Calculated properties

With r²SCAN+rVV10+SOC, we obtain for CCl3F3Pb [C2/m] a formation energy of -1.19 eV/atom. With PET-OMat-S (machine-learned potential), we obtain for orthorhombic palladium iron boride PdFe2B [Cmcm] a formation energy of -0.13 eV/atom. With LDA, we obtain for tetragonal Pb3Ge2Sn [I-4m2] (remark: doubtful: it includes the strain energy of another functional's geometry) a formation energy of 0.23 eV/atom. Calculations on orthorhombic IrC4N2H4Br2 [Cmmm] with HSE06 (remark: doubtful: it includes the strain energy of another functional's geometry) yield a formation energy of -0.07 eV/atom.